Computed values

At the PET-MAD-S 1.6 (machine-learned potential) level, tetragonal AgCu<sub>2</sub>SbS<sub>4</sub> in I-42m shows a volume of 20.9 Å³/atom.